HSE06 on r2SCAN geometries predicts that an O atom (bonded to 1 In and 2 Ga; 3.52 Å from the defect) at an O vacancy holding one H (charge +1; as H on metal; the missing O was bonded to 2 In and 1 Ga; nearest metals Ga at 1.9 Å, In at 2.4 Å, In at 2.9 Å, Zn at 3.3 Å and Zn at 4.0 Å) in reduced-density amorphous InGaZnO4 (ρ = 4.75 g cm⁻³) (remark: such values missed their lab check; a learned potential made the glass) has a ¹⁷O quadrupole coupling C_Q (eQV_zz/h) of 5.31 MHz.